Simulation summary

Within DFT-r2SCAN, a Ga_Cd center in orthorhombic Cd2ZnSe3 (Imm2) (1 out of 10) is found to have a lattice constant a of 4.201 Å, a lattice constant b of 12.68 Å, a lattice constant c of 5.995 Å, a mean distance from the doped site to its 4 nearest neighbours of 2.520 Å and a change in volume per atom of -0.092 %.
Within DFT-r2SCAN, S substituting for Te (site 2 of 2) in Pd13Te3 (Fd-3m) (1 in 6) is found to have a lattice constant a of 12.72 Å, a mean distance from the doped site to its 8 nearest neighbours of 2.574 Å and a change in volume per atom of -1.457 %.
Within r2SCAN+D3(BJ), Bi substituting for Te (site 2 of 2) in Pt3SSe3Te2 (Cm) (1 in 12) is found to have a lattice constant a of 12.20 Å, a lattice constant b of 3.815 Å, a lattice constant c of 8.457 Å, a mean distance from the doped site to its 3 nearest neighbours of 2.729 Å and a change in volume per atom of -0.100 %.
orthorhombic ordered W0.6Mo0.4Ge0.2Si1.8 (Fmm2) was studied in DFT-r2SCAN, where its lattice constant a equals 4.555 Å, its lattice constant b equals 22.76 Å and its lattice constant c equals 7.845 Å.
triclinic Y3Sc2AlPN5 (P1) (close dopant pair) was studied in DFT-r2SCAN, where its lattice constant a equals 6.582 Å, its lattice constant b equals 6.724 Å, its lattice constant c equals 7.896 Å and its shortest distance between the two P atoms equals 2.614 Å.
A S_As center in chalcopyrite cadmium tin diarsenide (1 out of 20) was studied in DFT-r2SCAN, where its lattice constant a equals 6.143 Å, its lattice constant c equals 12.06 Å, its mean distance from the doped site to its 4 nearest neighbours equals 2.664 Å and its change in volume per atom equals 0.128 %.
LaAgZn2 (Pnma) was studied in DFT-r2SCAN, where its lattice constant a equals 7.075 Å, its lattice constant b equals 4.537 Å, its lattice constant c equals 10.38 Å, its density equals 7.527 g/cm³, its mean distance to the nearest neighbour equals 2.761 Å and its shortest distance between two atoms equals 2.624 Å.
An isolated sheet of ordered VSnS1.5Se2.5 was studied in DFT-r2SCAN, where its lattice constant a equals 3.584 Å, its lattice constant b equals 12.52 Å and its height between the outermost atoms equals 3.274 Å.
Within DFT-r2SCAN, a Pb_Bi center in rhombohedral MgIn8Bi6 (R-3) (1 out of 12) is found to have a lattice constant a of 8.540 Å, a lattice constant c of 22.84 Å, a mean distance from the doped site to its 7 nearest neighbours of 3.175 Å and a change in volume per atom of -0.679 %.
Within DFT-r2SCAN, rhombohedral KAg2AlF6 (R-3) is found to have a lattice constant a of 5.965 Å and a lattice constant c of 13.94 Å.
Within DFT-r2SCAN, orthorhombic Zr3SiC (Cmcm) is found to have a lattice constant a of 3.493 Å, a lattice constant b of 11.21 Å and a lattice constant c of 8.820 Å.
Within DFT-r2SCAN, a Na_Y center in zircon-type yttrium vanadate (1 out of 6) is found to have a lattice constant a of 7.151 Å, a lattice constant c of 6.318 Å, a mean distance from the doped site to its 8 nearest neighbours of 2.458 Å and a change in volume per atom of 0.918 %.
BeCd4Se5 (I-4) was studied in DFT-r2SCAN, where its lattice constant a equals 9.342 Å and its lattice constant c equals 5.953 Å.
Within DFT-PBEsol, a Ga_Sn center (site 1 of 4) in monoclinic ordered PbSnS1.75Se0.25 (Pm) (1 out of 8) is found to have a lattice constant a of 8.230 Å, a lattice constant b of 4.108 Å, a lattice constant c of 11.68 Å, a mean distance from the doped site to its 6 nearest neighbours of 2.871 Å and a change in volume per atom of -1.254 %.
Within DFT-r2SCAN, monoclinic InGa5P6 (P2) is found to have a lattice constant a of 5.524 Å, a lattice constant b of 5.525 Å and a lattice constant c of 8.733 Å.
Within DFT-r2SCAN, Ag2Al3 (P-3m1) is found to have a lattice constant a of 4.353 Å, a lattice constant c of 5.379 Å, a density of 5.582 g/cm³, a mean distance to the nearest neighbour of 2.586 Å and a mean distance from Ag to its 11 nearest neighbours of 2.806 Å.
A Cu_Co center (6-fold site) in hexagonal YCo5 (P6/mmm) (with 10% copper) was studied in DFT-PBEsol, where its lattice constant a equals 4.832 Å, its lattice constant c equals 3.911 Å, its mean distance from the doped site to its 6 nearest neighbours equals 2.417 Å and its change in volume per atom equals 0.549 %.
Within DFT-HSE06, a Cd_Sn center in ilmenite-type zinc tin trioxide (R-3) (with 7.14% cadmium) is found to have a lattice constant a of 5.299 Å, a lattice constant c of 14.13 Å, a mean distance from the doped site to its 6 nearest neighbours of 2.172 Å and a change in volume per atom of 0.296 %.
orthorhombic Hf4RhPd (Cmmm) was studied in DFT-r2SCAN, where its lattice constant a equals 4.629 Å, its lattice constant b equals 10.60 Å, its lattice constant c equals 4.625 Å, its density equals 13.51 g/cm³, its mean distance to the nearest neighbour equals 2.844 Å and its shortest distance between two atoms equals 2.841 Å.
tetragonal Ta2Ru3Co3 (P4mm) was studied in DFT-r2SCAN, where its lattice constant a equals 3.755 Å and its lattice constant c equals 7.462 Å.
tetragonal LuPd4 (I4/m) was studied in DFT-r2SCAN, where its lattice constant a equals 6.343 Å, its lattice constant c equals 4.083 Å, its density equals 12.14 g/cm³, its mean distance to the nearest neighbour equals 2.775 Å and its mean distance from Pd to its 12 nearest neighbours equals 2.851 Å.
A Zn_Au center in orthorhombic K2AuBi (Cmcm) (with 12.5% zinc) was studied in DFT-r2SCAN, where its lattice constant a equals 10.69 Å, its lattice constant b equals 8.107 Å, its lattice constant c equals 6.574 Å, its mean distance from the doped site to its 2 nearest neighbours equals 2.711 Å and its change in volume per atom equals 0.250 %.
Within DFT-r2SCAN, monoclinic Zr2PtSi2 (C2/m) is found to have a lattice constant a of 6.593 Å, a lattice constant b of 8.268 Å and a lattice constant c of 3.796 Å.
Within DFT-PBEsol, cubic TiRuCoGe (F-43m) is found to have a lattice constant a of 5.911 Å, a density of 9.021 g/cm³, a mean distance to the nearest neighbour of 2.560 Å and a shortest distance between two atoms of 2.560 Å.